DFT results

alpha-gadolinium molybdate(010) surface by r2SCAN+U+rVV10 (remark: about 0.6 eV more on a face of like energy) → semilocal EA 4.32 eV, semilocal IP 7.98 eV
monoclinic ZrGe7Si16S48 (space group C2) by r2SCANh → V/N 23.0 A^3/atom